DFT results

We ran HSE06+D3(BJ) on a 2D form of In2Sb2Se3Te3 [C2/m] (layer number N = 1) and found that its work function is 5.58 eV.